Crystal & Symmetry & System & Functional & Remark & Result \\
\hline
2H-MoS2 & - & pair made of a substitutional N impurity at the S site and a S-site vacancy, 2H polytype, at the measured lattice, charge +1, atom: S with 3 Mo at 2.37 to 2.42 Å, 3.3 Å from the defect & HSE06 ΔSCF on r2SCAN geometries & such values missed their lab check, which had only other elements & core-level S 2p binding-energy shift (relative to the perfect crystal) 0.51 eV \\
diamond cubic Si & Fd-3m, cubic & pair made of a S substitutional and a Zn substitutional, charge 0, atom: S with 3 Si at 2.34 Å and 1 Zn at 2.61 Å, part of the defect & PBEsol ΔSCF on r2SCAN geometries & such values missed their lab check, which had only other elements; one k-point can split like atoms by about 0.3 eV; less sure, as charge may have moved towards the hole & core-level S 2p binding-energy shift (relative to S on Si's site at charge 0) 0.45 eV \\
beta-Ga2O3 & C2/m & S on O's site next to a vacancy of O, charge +2, on the O site with 4 Ga at 1.87 to 2.07 Å and the O site with 3 Ga at 1.84 to 1.94 Å, atom: S with 4 Ga at 2.23 to 2.85 Å and 4 O at 2.81 to 2.85 Å, part of the defect & r2SCAN ΔSCF & such values missed their lab check, which had only other elements & core-level S 2p binding-energy shift (relative to S on O's site at charge 0) 0.94 eV; initial-state part of the S 2p shift (relative to S on O's site at charge 0) 1.00 eV; final-state (screening) part of the S 2p shift (relative to S on O's site at charge 0) -0.06 eV \\
amorphous SiO2 on monolayer MoS2 & - & S atom (bonded to 1 O at 1.57 Å and 3 Mo at 2.36 to 2.38 Å; 1.6 Å from the defect's centre; 1.2 Å into the monolayer MoS2 from the interface) at an O dangling bond (backed by one Si) (charge +1; 0.3 Å into the amorphous SiO2 from the interface) in a stack & PBEsol ΔSCF on HSE06+D3(BJ) geometries & atoms' shifts narrowly missed their lab check; one small model of the interface; atoms move off their sites & core-level S 2p binding-energy shift (relative to the same atom without the defect) 2.99 eV; initial-state part of the S 2p shift (relative to the same atom without the defect) 2.88 eV; final-state (screening) part of the S 2p shift (relative to the same atom without the defect) 0.11 eV \\
2H-WS2 & - & pair made of a S-site vacancy and an interstitial H atom, 2H polytype, at the measured lattice, charge +1, atom: S with 3 W at 2.39 to 2.41 Å, 4.0 Å from the defect & PBEsol ΔSCF on r2SCAN geometries & such values missed their lab check, which had only other elements & core-level S 2p binding-energy shift (relative to the perfect crystal) 0.48 eV \\
monoclinic HfO2 & - & pair made of a substitutional S impurity at the O site and an O-site vacancy, charge +2, on the O site with 3 Hf at 2.04 to 2.14 Å, atom: S with 4 Hf at 2.43 to 2.71 Å and 6 O at 2.64 to 3.13 Å, part of the defect & HSE06 ΔSCF on r2SCAN geometries & such values missed their lab check, which had only other elements & core-level S 2p binding-energy shift (relative to S on O's site at charge 0) 1.02 eV \\
diamond-cubic Ge & - & pair made of a S substitutional and an interstitial O atom, at the measured lattice, charge +2, atom: S with 4 Ge at 2.40 to 2.57 Å and 1 O at 2.81 Å, part of the defect & HSE06 ΔSCF on r2SCAN geometries & such values missed their lab check, which had only other elements; one k-point can split like atoms by about 0.3 eV & core-level S 2p binding-energy shift (relative to S on Ge's site at charge 0) 1.10 eV \\
wurtzite AlN & - & pair made of a substitutional O impurity at the N site and a substitutional S impurity at the N site, charge 0, atom: S with 4 Al at 2.19 to 2.37 Å and 1 O at 2.71 Å, part of the defect & HSE06 ΔSCF on r2SCAN geometries & such values missed their lab check, which had only other elements & core-level S 2p binding-energy shift (relative to S on N's site at charge +1) -0.82 eV \\
α-quartz SiO2 & P3221 & As on Si's site next to S on O's site, charge +1, atom: S with 1 As at 2.10 Å and 1 Si at 2.14 Å, part of the defect & PBEsol ΔSCF on r2SCAN geometries & such values missed their lab check, which had only other elements & core-level S 2p binding-energy shift (relative to S on O's site at charge 0) 2.17 eV \\
4H-SiC & P63mc, hexagonal & substitutional S impurity at the Si site, 4H polytype, charge 0, on the Si site with 4 C at 1.88 to 1.89 Å, atom: S with 3 C at 1.80 to 1.81 Å, part of the defect & r2SCAN ΔSCF & such values missed their lab check, which had only other elements & core-level S 2p binding-energy shift (relative to S on C's site at charge +2) -0.14 eV; initial-state part of the S 2p shift (relative to S on C's site at charge +2) -0.02 eV; final-state (screening) part of the S 2p shift (relative to S on C's site at charge +2) -0.12 eV \\